[PET-MAD-S 1.6 (machine-learned potential)] Al4As3Sb (Amm2): minimum optical phonon frequency ω_min at the Γ point (imaginary modes negative) = 57.61 cm^-1, lattice thermal conductivity at 300 K, averaged over x, y and z = 42.59 W/m-K, isotropic average of the lattice thermal conductivity tensor at 300 K in the absence of isotopic disorder = 43.19 W/m-K
[vdW-DF2] Ga2SeS (P3m1): minimum optical phonon frequency ω_min at the Γ point (imaginary modes negative) = 19.65 cm^-1